Calculated properties

With DFT (LDA), we obtain for BaSrTi2O6 [Fm-3m] (remark: doubtful: the cell and its end members may not have kept one structure) an energy of mixing from SrTiO3 and BaTiO3 in the Pm-3m structure of 6.360 meV/atom.